Simulation summary

Calculations on ordered In0.5Ga0.25Al0.25N (space group #82) (-1.5% biaxial strain parallel to (001)) with PBEsol (remark: without LO-TO splitting) yield a highest phonon wavenumber at q = 0 (without LO–TO splitting) of 682 cm-1.